DFT results

C (110) (Fd-3m) deposited on BeSe (110) (F-43m) was studied in r2SCAN+rVV10 with HSE06 band edges (remark: this method missed its lab check), where its valence band offset ΔE_v (positive if lower in BeSe) equals 0.34 eV.